| compound | case | theory | shortest Mo–Mo bond [angstrom] | upper end of the Mo–Mo bond-length range [angstrom] | shortest Mo(surface)–C(adsorbate) bond length [angstrom] | d_max(Mo–C) to the adsorbate [angstrom] |
|---|---|---|---|---|---|---|
| clean Mo(110) | surface Mo atom (bonded to 10 Mo, and to 2 C of the adsorbate; 0.2 Å above the adsorbate-free surface's top heavy atom; one of 2 alike) beside intact adsorbed tricarbonyl(1,3-cyclohexadiene)ruthenium, adsorbate coverage of 0.89 per nm² | r2SCAN+rVV10 | 2.72 | 3.25 | 2.19 | 2.32 |